DFT results

ScRuRh2B (space group P4/mmm) was studied in r2SCAN, where its magnitude of the Ru quadrupole coupling constant equals 108 MHz, its highest Ru NQR frequency equals 32.3 MHz, its principal component of the electric field gradient at the rhodium site equals 5.30 ×10²¹ V/m², its η of the EFG at Rh equals 0.62, its principal component of the electric field gradient at the boron site equals -0.18 ×10²¹ V/m² and its η of the EFG at B equals 0.00.
Within r2SCAN, AlMg$_{11}$Sr (space group No. 12) is found to have a magnitude of the Al quadrupole coupling constant of 2.75 MHz and a highest Al NQR frequency of 0.815 MHz.
Within r2SCAN, LaNiPdSn2 (space group P4/nmm) is found to have a magnitude of the Ni quadrupole coupling constant of 5.02 MHz, a highest Ni NQR frequency of 2.51 MHz, a principal component of the electric field gradient at the palladium site of 0.84 ×10²¹ V/m², a η of the EFG at Pd of 0.00, a magnitude of the Pd quadrupole coupling constant of 13.4 MHz and a highest Pd NQR frequency of 4.02 MHz.
Within r2SCAN, ZrNiAuAl (space group P63mc) is found to have a magnitude of the Ni quadrupole coupling constant of 3.38 MHz, a highest Ni NQR frequency of 1.69 MHz, a principal component of the electric field gradient at the aluminum site of 3.89 ×10²¹ V/m², a η of the EFG at Al of 0.00, a magnitude of the Al quadrupole coupling constant of 13.8 MHz and a highest Al NQR frequency of 4.14 MHz.